First-principles data

PBE run on TiGe3O8 (No. 12) finished: electron effective mass = 1.27 electron masses